Calculated properties

When the band of the bend of OH bonded to Si (mixed with the Si-O stretch of OH bonded to Si; motion of the slab's own bonds; one mode per cell) at the reacting site before the step O-H* + Si(nPr)Cl3 → O-SiCl3* + C3H8 on α-cristobalite SiO2(101) surface with 4.9 single silanol groups per nm² (simulation cell of 1.6 nm²) is calculated with rev-vdW-DF2 (remark: not checked against measurements), the infrared intensity per cell for polarization perpendicular to the surface is 11 km/mol.